First-principles data

α-cristobalite SiO2(101) with 4.9 single silanols per nm², reaction La-O-H* + GaMe3 → La-O-GaMe2* + CH4 (next cycle's ligand exchange; following O-H* + LaCp3 → O-La(C5H5)2* + CpH and then O-La(C5H5)2* + H2O → O-La(C5H5)(OH)* + CpH and then O-La(C5H5)(OH)* + H2O → O-La(OH)2* + CpH; the grafted La is bonded to two O and two OH of the surface), 1.63 nm² cell by r2SCAN+rVV10 (remark: the starting surface has a lower form) → energy of the slab's highest occupied state with respect to vacuum prior to reaction -7.07 eV, slab LUMO energy relative to vacuum before the reaction step -1.37 eV, change in the supercell dipole moment along the outward surface normal from the pre-reaction surface to the TS 0.06 e Å